{"compound": "Sn2Ge2S4Te3Se", "system": "nanosheet", "method": "DFT (PBE)", "remark": "doubtful", "work function Φ [eV]": 5.28}
{"compound": "Sb2STe2", "space_group": "No. 1", "system": "Bi_Sb defect (site 4 of 6), sublattice concentration 1/12", "method": "PBE+D3(BJ)", "lattice parameter a [Å]": 4.154, "unit-cell parameter b [Å]": 10.16, "c lattice constant [Å]": 10.95, "average distance from the dopant site to its nearest neighbor [Å]": 2.779, "volume change per atom [%]": 0.693}